Simulation summary

* triclinic NiC8H12S4 (#2): r²SCAN+rVV10 shifted to the HSE06 gap coefficient of direct absorption for 589 nm light 4.9 per μm
* orthorhombic Ba2Zn (#36): r²SCAN cohesion energy 1.95 eV per atom, DOS(EF) 0.74 per eV per atom, bare electronic specific heat coefficient γ 5.19 mJ/(mol K²), density ρ 4.13 g/cc
* orthorhombic Ra2BiF8 (#44): r²SCAN electron effective mass for density of states calculations 11 m_e, NC (300 K) 8.9e+20 cm^-3, mh* 16 m_e, valence-band density-of-states effective mass 13 m_e, Nv at room temperature 1.1e+21 cm^-3, splitting between the top valence band and the next same-spin band 0.75 eV
* tetragonal SrHgBr4 (#88): r²SCAN+rVV10 Vzz at the Hg nucleus 9.97 ×10²¹ V/m², Hg quadrupolar asymmetry parameter ηQ 0.00
* scheelite-type LuVO4 (I41/a), Cl on O's site, in the growth that favours it most: r²SCAN with HSE06 band edges (remark: further charges may be stable) formation energy with the Fermi level at midgap 0.95 eV
* tetragonal Cs2US2Cl2 (#139): r²SCAN+rVV10 minimum uranium–sulfur bond distance d_min 2.65 Å, minimum uranium–chlorine bond distance d_min 2.77 Å, minimum cesium–chlorine bond distance d_min 3.47 Å
* triclinic La13Al2 (#2): r²SCAN Vzz at the Al nucleus -0.91 ×10²¹ V/m², Al quadrupolar asymmetry parameter ηQ 0.07, absolute value of the nuclear quadrupole coupling constant of aluminum 3.23 MHz, Al NQR frequency ν_NQR (highest line) 0.968 MHz
* triclinic ZnMn3O10 (#1): r²SCAN+U+rVV10 Nv at room temperature 1.5e+21 cm^-3, splitting between the top valence band and the next same-spin band 0.00 eV, energy spacing ΔE between the α- and β-spin valence-band tops 0.34 eV
* Ba2Ir2Ga5 (P4/mmm): r²SCAN Vzz at the Ir nucleus 11.0 ×10²¹ V/m², Ir quadrupolar asymmetry parameter ηQ 0.00, absolute value of the nuclear quadrupole coupling constant of iridium 217 MHz, Ir NQR frequency ν_NQR (highest line) 109 MHz
* HgZn3O4 (Pmn21): HSE06+SOC σ/τ at zero doping and T = 600 K 4.2e-05 ×10¹⁸ per Ω m s
* orthorhombic MnCoSi, neutral manganese vacancy defect (VMn), Mn-rich limit: r²SCAN (remark: ends as Co on Mn's site beside a vacancy of Co) net moment change -4.1 Bohr magnetons
* tetragonal Y2AgAu2 (#127): r²SCAN Vzz at the Au nucleus 17.4 ×10²¹ V/m², Au quadrupolar asymmetry parameter ηQ 0.24